Simulation summary

We ran transition-state theory on rev-vdW-DF2//r²SCAN+rVV10 on the reaction [C5H7O2]* + Hf(NMe2)4 → NMe2* + [C5H7O2]Hf(NMe2)3* (Hf(NMe2)4 = tetrakis(dimethylamido)hafnium) at a full inhibitor layer of acetylacetone (enol) (bound by Hacac + OH* → C5H7O2* + H2O; 2.0 per nm²), less one molecule per cell, on a-TiO$_{2}$ (4.1 OH/nm²) (1.46 nm² surface unit cell, gas-phase pressure of 10 Pa) (remark: not checked against measurements; from a constrained structure, not a true saddle; one patch of a glass that a learned potential made; with estimated vibrations) and found that its base-10 logarithm of the unimolecular rate constant from the adsorbed state in s⁻¹ at 250 °C is -1.4. We ran transition-state theory on HSE06-D3(BJ)//r²SCAN+rVV10 on the reaction O-[C3H9Si]* + HfCl4 → O-HfCl3* + [C3H9Si]Cl at a full inhibitor layer of (dimethylamino)trimethylsilane (bound by SiMe3(NMe2) + H* → SiC3H9* + C2H7N; 2.5 per nm²), less one molecule per cell, on amorphous HfO2 with 6.7 OH per nm² (1.19 nm² cell, gas at 10 Pa) (remark: not checked against measurements; one patch of a glass that a learned potential made; with estimated vibrations) and found that its base-10 logarithm of the unimolecular rate constant from the adsorbed state in s⁻¹ at 250 °C is -10.8. We ran transition-state theory on ωB97M-V//r²SCAN+rVV10 on the reaction O-H* + Ru(EtCp)2 → O-Ru(EtCp)* + EtCpH (Ru(EtCp)2 = bis(ethylcyclopentadienyl)ruthenium) at a full inhibitor layer of octylphosphonic acid (bound by OctPO3H2 + OH* → PC8H18O3* + H2O; 0.7 per nm²) on methyl-functionalized amorphous SiO$_{2}$ (model of SiOCH) with 2.8 Si-CH$_{3}$/nm² and 1.4 OH/nm² (1.45 nm² surface unit cell, gas-phase pressure of 10 Pa) (remark: not checked against measurements; one patch of a glass that a learned potential made; the slab may have a lower form; with estimated vibrations) and found that its base-10 logarithm of the unimolecular rate constant from the adsorbed state in s⁻¹ at 250 °C is -12.7. When the reaction Mo(NtBu)2(NMe2)2 → Mo(NtBu)(NMe2)2* + NtBu* (Mo(NtBu)2(NMe2)2 = bis(tert-butylimido)bis(dimethylamido)molybdenum) at a full inhibitor layer of butylphosphonic acid (bound by BuPO3H2 → PC4H10O3* + ½ H2; 5.4 per nm²) on bare W(110) (1.48 nm² cell, gas at 10 Pa) is calculated with transition-state theory on rev-vdW-DF2//r²SCAN+rVV10 (remark: not checked against measurements; a structure isn't fully relaxed; a surface atom is drawn up, over an unknown barrier; from a constrained structure, not a true saddle; its electronic state is in doubt; the inhibitors move aside, over an unknown barrier; the top may be a constrained point on the way into the layer; with estimated vibrations), the base-10 logarithm of the unimolecular rate constant from the adsorbed state in s⁻¹ at 250 °C is -96.8. We ran transition-state theory on rev-vdW-DF2//r²SCAN+rVV10 on the reaction [C6H5S]* + Ru(EtCp)2 → EtCp* + [C6H5S]Ru(EtCp) (Ru(EtCp)2 = bis(ethylcyclopentadienyl)ruthenium) at a full inhibitor layer of benzenethiol (bound by PhSH → C6H5S* + ½ H2; 5.4 per nm²) on bare Cu(111) surface (1.48 nm² surface unit cell, gas-phase pressure of 10 Pa) (remark: not checked against measurements; a surface atom is drawn up, over an unknown barrier; an inhibitor lifts off the surface, over an unknown barrier; an unconfirmed saddle; with estimated vibrations) and found that its base-10 logarithm of the unimolecular rate constant from the adsorbed state in s⁻¹ at 250 °C is -11.2. When the reaction O-[C3H9Si]* + HfCl4 → O-HfCl3* + [C3H9Si]Cl at a full inhibitor layer of (dimethylamino)trimethylsilane (bound by SiMe3(NMe2) + H* → SiC3H9* + C2H7N; 3.9 per nm²), less one molecule per cell, on a-Ta$_{2}$O$_{5}$ (4.7 OH/nm²) (1.27 nm² surface unit cell, gas-phase pressure of 10 Pa) is calculated with transition-state theory on rev-vdW-DF2//r²SCAN+rVV10 (remark: not checked against measurements; one patch of a glass that a learned potential made; the slab has a lower form; with estimated vibrations), the base-10 logarithm of the unimolecular rate constant from the adsorbed state in s⁻¹ at 250 °C is -6.3. We ran transition-state theory on optB88-vdW//r²SCAN+rVV10 on the reaction O-H* + Ru(tmm)(CO)3 → O-Ru(CO)3(tmm·H)* (Ru(tmm)(CO)3 = tricarbonyl(trimethylenemethane)ruthenium) at a full inhibitor layer of aniline (bound by aniline + OH* → C6H6N* + H2O; 4.5 per nm²) on amorphous Al2O3 with 7.2 OH per nm² (1.11 nm² cell, gas at 10 Pa) (remark: not checked against measurements; from a constrained structure, not a true saddle; one patch of a glass that a learned potential made; the slab has a lower form; with estimated vibrations) and found that its base-10 logarithm of the unimolecular rate constant from the adsorbed state in s⁻¹ at 250 °C is -70.4. We ran transition-state theory on optB88-vdW//r²SCAN+rVV10 on the reaction MoO2Br2 → MoO2Br2* (in which the surface's Si-N bond parts) at a full inhibitor layer of acetic acid (bound by AcOH + NH2* → C2H3O2* + NH3; 4.3 per nm²), less one molecule per cell, on a-Si$_{3}$N$_{4}$ slab terminated by NH$_{2}$ (4.3 nm⁻²) and NH (4.3 nm⁻²) (1.16 nm² surface unit cell, gas-phase pressure of 10 Pa) (remark: not checked against measurements; its edge-sharing tetrahedra may be unusually reactive; one patch of a glass that a learned potential made; the slab has a lower form; with estimated vibrations) and found that its base-10 logarithm of the unimolecular rate constant from the adsorbed state in s⁻¹ at 400 °C is 4.3. We ran transition-state theory on ωB97M-V//r²SCAN+rVV10 on the reaction O-H* + Hf(NEtMe)4 → O-Hf(NEtMe)3* + HNEtMe (Hf(NEtMe)4 = tetrakis(ethylmethylamido)hafnium) on hydroxylated monoclinic ZrO2(-111), with 4.5 bridging OH per nm² (1.33 nm² cell, gas at 10 Pa) (remark: r2SCAN+rVV10 missed its lab check on sticking probabilities; includes a rearrangement of the surface; with estimated vibrations) and found that its base-10 logarithm of the unimolecular rate constant from the adsorbed state in s⁻¹ at 250 °C is 10.3. We ran transition-state theory on optB88-vdW//r²SCAN+rVV10 on the reaction C5H13O2Si* + H2O → C5H14O3Si + H* at a full inhibitor layer of trimethoxy(propyl)silane (bound by Si(nPr)(OMe)3 → SiC5H13O2* + CH2O* + ½ H2; 2.0 per nm²) on bare Mo(110) surface (1.54 nm² surface unit cell, gas-phase pressure of 10 Pa) (remark: r2SCAN+rVV10 missed its lab check on layers' densities and losses; a higher saddle may lie on the way; a lower path may exist; with estimated vibrations) and found that its base-10 logarithm of the unimolecular rate constant from the adsorbed state in s⁻¹ at 250 °C is -5.3. When the reaction MeSH → SMe* + H* (by S-H scission, with the H going to the surface's N; MeSH = methanethiol) on clean TiN(100) (1.16 nm² surface unit cell, gas-phase pressure of 10 Pa) is calculated with transition-state theory on rev-vdW-DF2//r²SCAN+rVV10 (remark: this method missed its lab check on sticking probabilities; with estimated vibrations), the base-10 logarithm of the unimolecular rate constant from the adsorbed state in s⁻¹ at 250 °C is 10.5. When the reaction Mo(NMe2)4 → Mo(NMe2)3* + NMe2* (with further changes of bonds; Mo(NMe2)4 = tetrakis(dimethylamido)molybdenum) on wurtzite CoO(0001) with 5.7 bridging OH per nm² (a model of native cobalt oxide) (1.40 nm² surface unit cell, gas-phase pressure of 10 Pa) is calculated with transition-state theory on optB88-vdW//r²SCAN+rVV10 (remark: r2SCAN+rVV10 missed its lab check on sticking probabilities; an electron probably moves on adsorption; includes a rearrangement of the surface; this method nearly closes the oxide's gap; with estimated vibrations), the base-10 logarithm of the unimolecular rate constant from the adsorbed state in s⁻¹ at 250 °C is 7.7. We ran transition-state theory on rev-vdW-DF2//r²SCAN+rVV10 on the reaction [CH3S]* + HfCp(NMe2)3 → NMe2* + [CH3S]Hf(C5H5)(NMe2)2 (HfCp(NMe2)3 = (cyclopentadienyl)tris(dimethylamido)hafnium) at a full inhibitor layer of methanethiol (bound by MeSH → CH3S* + ½ H2; 6.3 per nm²), less one molecule per cell, on bare Ru(0001) surface (1.57 nm² surface unit cell, gas-phase pressure of 10 Pa) (remark: not checked against measurements; an unconfirmed saddle; with estimated vibrations) and found that its base-10 logarithm of the unimolecular rate constant from the adsorbed state in s⁻¹ at 250 °C is -12.8. We ran transition-state theory on HSE06-D3(BJ)//r²SCAN+rVV10 on the reaction N-H* + Ru(C6H6)(chd) → N-Ru(chd)(C6H6·H)* (Ru(C6H6)(chd) = (benzene)(1,3-cyclohexadiene)ruthenium) on AlN(0001) with 3/4 ML NH$_{2}$ and 1/4 ML NH$_{3}$ on the top-layer Al atoms (1.00 nm² surface unit cell, gas-phase pressure of 10 Pa) (remark: r2SCAN+rVV10 missed its lab check on sticking probabilities; a higher saddle may lie on the way; a lower path may exist; the polar slab has an unscreened field; with estimated vibrations) and found that its base-10 logarithm of the unimolecular rate constant from the adsorbed state in s⁻¹ at 250 °C is -21.6.